Simulation summary

Compound	Space group	Functional	Result	experiment
calcium zirconium oxide (CaZrO<sub>3</sub>)	P4mm	r2SCAN	crystal density 4.194 g/cm³; average nearest-neighbor distance 2.099 Å; unit-cell parameter a 4.054 Å; unit-cell parameter c 4.319 Å; Ca-site bond length averaged over the 4 nearest neighbours 2.426 Å	CaZrO3 (perovskite type, Pnma): density = 4.621 g/cm³ (X-ray cell volume)
GeZr<sub>3</sub>O<sub>8</sub>	Pmm2	LDA	crystal density 6.155 g/cm³; average nearest-neighbor distance 1.951 Å; unit-cell parameter a 3.501 Å; unit cell dimension b 7.000 Å; unit-cell parameter c 5.222 Å; Ge-site bond length averaged over the 8 nearest neighbours 2.168 Å	-
ordered Ge<sub>0.75</sub>Sn<sub>0.25</sub>	P3m1	PBEsol	crystal density 5.436 g/cm³; average nearest-neighbor distance 2.524 Å; unit-cell parameter a 4.168 Å; unit-cell parameter c 13.67 Å; Sn-site bond length averaged over the 4 nearest neighbours 2.603 Å	-
TaSbSe<sub>5</sub>	I4mm	PBE	crystal density 3.522 g/cm³; average nearest-neighbor distance 2.510 Å; unit-cell parameter a 6.609 Å; unit-cell parameter c 15.06 Å; Se-site bond length averaged over the 2 nearest neighbours 2.663 Å	-